Ir3Ni (P4/mmm) was studied in HISS, where its computed band-gap energy equals 0.00 eV.
A Sc_Sr center in infinite-layer SrCuO2 (P4/mmm) (1-in-8 replacement) was studied in AM05 (remark: doubtful: it includes the strain energy of another functional's geometry), where its energy of substitution equals -1.68 eV.